First-principles data

compound	space group	method	volume [Å³ per atom]
SrTi2V2O9	P1	PBE+U	12.5
rhombohedral InGa3Al3Sb7	R3m	r²SCAN	30.0